{"compound": "isolated neutral Ge–Sb atom pair", "system": "CM-frame energies, classical scattering off the repulsive wall of the lowest electronic state found", "method": "scalar-relativistic MP2", "remark": "not checked against measurements", "momentum-transfer cross section (at 100 eV) [Å²]": 4.58, "momentum-transfer cross section (at 300 eV) [Å²]": 2.95}
{"compound": "oxygen vacancy (V_O) close to the interface between amorphous SiO2 and amorphous InGaZnO4 (model 2)", "system": "1.8 Å into the amorphous SiO2 from interface 1, total charge 0, reaction: Si-Si + NH3 → Si-NH2 + H-Si", "method": "RPBE", "remark": "one path at one site in one model; may include a change elsewhere in the stack; more than one step, with one saddle converged; not checked against measurements", "energy of the transition state relative to the neutral site alone and NH3 in the gas [eV]": 1.16}
{"compound": "amorphous In-Zn oxide (In:Zn = 2:1)", "system": "Zn atom (bonded to 4 O; 2.98 Å from the defect) at an O vacancy holding two H (charge +2; as one H on metal and a hydroxyl; the missing O was bonded to 4 In; nearest metals In at 2.1 Å, In at 2.2 Å, In at 2.7 Å, In at 3.1 Å and In at 3.5 Å)", "method": "HSE06 on r2SCAN geometries", "remark": "such values missed their lab check; a learned potential made the glass", "quadrupole coupling C_Q of ⁶⁷Zn [MHz]": 22.1}
{"compound": "missing oxygen atom in a low-density amorphous InGaZnO4 network of 4.75 g/cm³", "system": "N = 168 atoms, sample 8", "method": "hybrid DFT (HSE06)", "remark": "a learned potential made the glass; not checked against measurements; the RPA puts such levels lower in energy; corrected for the glass's own relaxation", "transition level below conduction band (+2/0, between each charge's most stable site) [eV]": 0.14}
{"compound": "[WO2(C2H4NO2)(OH)(H2O)](aq)", "system": "distorted octahedral, singlet, ligand bound by 1 O on N and 1 carbonyl O, protonated at amide N; ligand, in any protonation state: acetohydroxamate", "method": "B3LYP-D4/C-PCM with no outer waters", "bond length from W to the ligand's O on N [Å]": 2.044, "bond length from W to the ligand's carbonyl O [Å]": 2.192, "shortest bond length from W to oxo [Å]": 1.734, "longest bond length from W to oxo [Å]": 1.741, "bond length from W to hydroxide [Å]": 1.918, "bond length from W to water [Å]": 2.392}
{"compound": "wurtzite AlN co-doped with Ca (33.3% of cation sites) and V (16.7% of cation sites)", "system": "cell and ions relaxed to zero stress, single Al24Ca16V8N48 SQS cell", "method": "DFT (LDA)", "longitudinal sound speed along c at open circuit [km/s]": 7.62}
{"compound": "4H-CSi", "system": "F_C–V_Si complex, h site of Si, k site of C, net magnetization 2 μB in the +1 charge state and 1 μB in the 0 charge state, 0 charge state in a metastable structure", "method": "DD-r2SCAN", "remark": "such values missed their lab check", "emission width at 0 K (electron capture at charge +1) [eV]": 0.40, "emission width at 0 K (hole capture at charge 0) [eV]": 0.38}
{"compound": "bare alpha-Al2O3 (0001)", "system": "C atom (in C4H10AlO; bonded to H, O and 2 C) of reacted AlMe2(OiPr) (split into C4H10AlO (on Al and O) and CH3 (on Al)), θ = 0.73 nm⁻²", "method": "r2SCAN on r2SCAN+rVV10 geometries", "remark": "other products may be lower", "Bader charge of C (ground state) [e]": 0.57, "Bader charge of C (with the core hole, counting its charge) [e]": -0.57, "adsorbate's gain of Bader electrons with the core hole (which overstates the charge transfer)": 0.12}
{"compound": "In-Ga-O in the amorphous phase (In:Ga at. ratio 1:5)", "system": "In atom (neighbours O at 2.06, 2.11, 2.15, 2.17 and 2.29 Å; nearest metal Ga at 3.15 Å; 2.58 Å from the defect) at an O vacancy (charge +1; the missing O was bonded to 1 In and 2 Ga; nearest metals Ga at 1.5 Å, Ga at 2.5 Å, In at 2.6 Å, In at 3.4 Å and Ga at 3.6 Å)", "method": "HSE06 on r2SCAN geometries", "remark": "not checked against measurements; a learned potential made the glass; this method's Ga and In couplings were 30 to 70% too small in two measured radicals; the isotropic part lacks core polarization; this form is never the stable one in HSE06", "isotropic ¹¹⁵In hyperfine coupling [MHz]": 129, "principal ¹¹⁵In hyperfine value (smallest in size) [MHz]": 123, "principal ¹¹⁵In hyperfine value (middle in size) [MHz]": 124, "principal ¹¹⁵In hyperfine value (largest in size) [MHz]": 139}
{"compound": "Mn-doped antipolar orthorhombic Pbca HfO2 with 3.12% Mn on the cation sites and 1.56% charge-compensating O vacancies on the O sites", "system": "cell and ions relaxed to zero stress, single Hf31MnO63 SQS cell", "method": "HSE06 on r2SCAN+rVV10 geometries", "remark": "not checked against measurements", "energy relative to the polar Pca21 phase [meV per formula unit]": -11.0}
{"compound": "OH-terminated amorphous Ta2O5 (4.7 OH nm⁻²)", "system": "reaction O-H* + HfCl4 → O-HfCl3* + HCl at a full inhibitor layer of trimethoxy(propyl)silane (bound by Si(nPr)(OMe)3 + H* → SiC5H13O2* + CH4O; 1.6 per nm²), supercell area 1.27 nm², p_gas = 10 Pa", "method": "transition-state theory on optB88-vdW//r2SCAN+rVV10", "remark": "not checked against measurements; one patch of a glass that a learned potential made; the slab has a lower form; with estimated vibrations", "log10 of the net rate per site in s⁻¹, ignoring competing reactions (150 °C)": 4.1, "log10 of the net rate per site in s⁻¹, ignoring competing reactions (250 °C)": 4.1, "log10 of the net rate per site in s⁻¹, ignoring competing reactions (350 °C)": 4.1}
{"compound": "BCl6Sc4", "space_group": "Pbam", "system": "r2SCAN-optimized geometry with lattice parameters c < a < b", "method": "r2SCAN + Boltzmann transport with a constant mean free path", "remark": "this method missed its lab check; so anisotropic that a polycrystal's value can lie far from the mean", "ordinary weak-field Hall coefficient at 295 K (negative if electron-like) (field along a) [×10⁻¹⁰ m³/C]": -15.5, "ordinary weak-field Hall coefficient at 295 K (negative if electron-like) (field along b) [×10⁻¹⁰ m³/C]": -15.7, "ordinary weak-field Hall coefficient at 295 K (negative if electron-like) (field along c) [×10⁻¹⁰ m³/C]": -105, "ordinary weak-field Hall coefficient at 295 K (negative if electron-like) (averaged over directions) [×10⁻¹⁰ m³/C]": -45.2}
{"compound": "cubic In2O3", "system": "point defect Fe_In, charge 0, spin 5/2, on the In site with 6 O at a mean 2.19 Å, about C2 symmetry, nucleus: O with 3 In at 2.12 to 2.19 Å and 1 Fe at 2.16 Å, 2.16 Å from the atom with the most spin, mean of 2 alike", "method": "r2SCAN on HSE06 geometries", "quadrupole coupling eQVzz/h of ¹⁷O [MHz]": 1.18, "net spin on the atom (in its Voronoi cell) [electrons]": 0.091}
{"compound": "gas-phase reaction GeH3(CF3) → GeH2 + CHF3", "method": "ωB97M-V//PBE0-D3(BJ)", "remark": "this method missed its lab check", "activation enthalpy at 298 K (one step) [kJ/mol]": 259.0, "Gibbs energy of activation at 298 K and 1 bar (one step) [kJ/mol]": 256, "Gibbs energy of activation at 500 K and 1 bar (one step) [kJ/mol]": 254, "Gibbs energy of activation at 700 K and 1 bar (one step) [kJ/mol]": 252}
{"compound": "isolated neutral Cr–Tc atom pair", "system": "lowest-energy state found, zero impact parameter, as a function of c.m. collision energy", "method": "scalar-relativistic MP2", "remark": "not checked against measurements", "distance of closest approach (at 100 eV) [Å]": 0.986, "distance of closest approach (at 300 eV) [Å]": 0.793, "distance of closest approach (at 1000 eV) [Å]": 0.593, "distance of closest approach (at 3000 eV) [Å]": 0.4105}
{"compound": "the reaction CH3CC* → CH2CC* + H* on Si-terminated C49-TiSi2(021) (axes a < c < b)", "method": "r2SCAN+rVV10//rev-vdW-DF2", "remark": "not checked against measurements", "reaction energy (each species adsorbed separately) [eV]": 0.08}